First-principles data

Crystal; System; Theory; Remark; Vertical transition level for charge -1 to 0 above the VBM of 4H-SiC [eV]; E_relax after vertical transition (-1 → 0) [eV]; ΔQ between the relaxed geometries of charge states 0 and -1 [amu^½ Å]
interstitial hydrogen near the 4H-SiC(11-20)/SiO₂ interface; d = 2.2 Å from interface 1 into a-SiO₂, bonding: 1 O (q = +1), 1 O (q = -1); HSE06 hybrid DFT; "one site in one model; a metastable level; the defect moves or rebonds away from this site; the H stays a proton, with its electrons on the stack's own atoms; its depth differs with its charge; this method missed its lab check; includes rebonding"; 0.94; 1.11; 3.7